Calculations on Bi2O4Pb [P1] with optB86b-vdW yield a calculated excess of a free layer's least direct gap over its band gap of 0.00 eV, a depth of a free layer's highest filled level below the vacuum's of 4.57 eV, a step in the vacuum level across a free layer of 0.35 eV, a calculated excess of a free layer's band gap over the crystal's of 0.10 eV and a net moment of a free layer of 0 μB per nm².

With rev-vdW-DF2, we obtain for As2Sn2Sr [R-3m] a calculated excess of a free layer's least direct gap over its band gap of 0.00 eV, a depth of a free layer's highest filled level below the vacuum's of 4.57 eV, a step in the vacuum level across a free layer of 0.00 eV, a calculated excess of a free layer's band gap over the crystal's of 0.99 eV and a net moment of a free layer of 0 μB per nm².